Simulation summary

amorphous HfO2 on amorphous Al2O3, Al atom (bonded to 3 O at 1.84 to 1.85 Å; 1.8 Å from the defect's centre; at the interface) at an O vacancy (charge 0; 0.5 Å into the amorphous HfO2 from the interface) in a stack; DFT-HSE06 (remark: one small model of the interface); IAO partial charge on Al in the ground state 0.78 e